1. Bi<sub>2</sub>KMg<sub>2</sub>Na in P4mm: DFT-r2SCAN cell volume per atom 31.5 A^3/atom
2. LaZr<sub>3</sub> in P4/mmm: vdW-DF-cx average DOS within approximately ±0.2 eV of the Fermi level 1.396 states/eV per atom, average band velocity magnitude at E<sub>F</sub> 3.577 10⁵ m/s
3. HgMgTe<sub>4</sub>Zn<sub>2</sub> in Pm: DFT-PBEsol effective mass of electrons 0.06 mₑ
4. GaGe<sub>2</sub>NiSr in I4mm: MACE-MPA-0 (machine-learned potential) bulk modulus K 68 GPa
5. BiFTe in P6<sub>3</sub>mc, ε<sub>biax</sub> = -1% in the (0001) plane: AM05 cell volume per atom 27.6 A^3/atom
6. Cs<sub>2</sub>IN<sub>3</sub> in P4/mbm, cell parameters taken from Rb<sub>2</sub>N<sub>3</sub>I: DFT-HSE06 calculated band gap 5.18 eV
7. Ir<sub>2</sub>Rh in I4/mmm, cell parameters taken from RhCu<sub>2</sub>: DFT-r2SCAN intrinsic resistivity at 300 K 3.2 uOhm cm
8. nine-layer rhombohedral BaO<sub>3</sub>Ru, ε_[0001] = +0.8%, uniaxial: PET-MAD-S 1.6 (machine-learned potential) lowest q = 0 optical phonon frequency ν<sub>opt</sub> (minus sign if imaginary) 52.29 cm-1
9. AgAsGa<sub>2</sub>Se<sub>2</sub> in I-4m2: GW (G0W0@HSE06) calculated band gap 1.15 eV
10. AcAgOSe in P4/nmm, +1.5% (110) biaxial strain, out-of-plane dimension fixed: r2SCAN+D3(BJ) lowest q = 0 optical phonon frequency ν<sub>opt</sub> (minus sign if imaginary) 39.12 cm-1, average electronic part of the relative permittivity 6.320, isotropically averaged refractive index n(λ → ∞) 2.514
11. Ag2TlPO4 in I-42m: HSEsol calculated lowest direct bandgap 3.301 eV, directionally averaged hole effective mass (harmonic mean) 1.326 mₑ, elastic constant C<sub>11</sub> 89.54 GPa, elastic constant C<sub>12</sub> 104.7 GPa, elastic constant C<sub>13</sub> 68.19 GPa, elastic constant C<sub>33</sub> 72.89 GPa
12. BGaIn<sub>2</sub>P<sub>2</sub>Sb<sub>2</sub> in Pmm2: DFT-PBEsol cell volume per atom 23.9 A^3/atom
13. LaRh<sub>2</sub>Zn<sub>3</sub> in P6/mmm: PET-MAD-S 1.6 (machine-learned potential) bulk modulus K 104 GPa
14. C<sub>6</sub>HfSi<sub>4</sub>Zr in Cm: DFT-r2SCAN cell length a 5.579 Å, lattice parameter b 9.895 Å, lattice parameter c 5.578 Å, D<sub>calc</sub> 5.204 g/cm³, average nearest-neighbor distance ⟨d<sub>NN</sub>⟩ 1.929 Å, cell angle beta (conventional cell) 109.8 degrees
15. wurtzite BP in P6<sub>3</sub>mc, +1.5% (10-10) biaxial strain, out-of-plane dimension fixed: PET-OMAD-S+D3(BJ) (machine-learned potential) ΔE vs. the undeformed cell 6.995 meV/atom, average of the two in-plane principal stresses (tension taken as positive) 6.321 GPa
16. AgZnZr in P4/nmm: DFT-HSE06 elastic constant C<sub>33</sub> 118.3 GPa, elastic constant C<sub>44</sub> 67.95 GPa, Voigt-Reuss-Hill Poisson ratio ν<sub>VRH</sub> 0.322, longitudinal wave speed c<sub>L</sub> in a polycrystal 4.327 km/s, aggregate shear-wave velocity V<sub>S</sub> 2.219 km/s, θ<sub>D</sub>^el 279.8 K